## cyclo[CH2CH2CH2CH2CH2CH2] on Si-terminated C49-type TiSi2(021) (a < c < b)
rev-vdW-DF2 results
d(C–C) in the adsorbate: 1.53 angstrom